antiferrodistortive TiSrO3, cadmium-for-titanium substitution (CdTi), charge -1, spin 1/2, about C1 symmetry, nucleus: Cd with 6 O at 2.14 to 2.22 Å, part of the defect, 4.38 Å from the atom with the most spin by hybrid DFT (HSE06) (remark: this charge is never the stable one; some of the distortion may be the host's own) → net spin on the atom (in its Voronoi cell) 0.027 electrons, net s spin on the atom (in its PAW sphere) -0.002 electrons, net p spin on the atom (in its PAW sphere) 0.003 electrons, net d spin on the atom (in its PAW sphere) 0.027 electrons, net f spin on the atom (in its PAW sphere) 0.001 electrons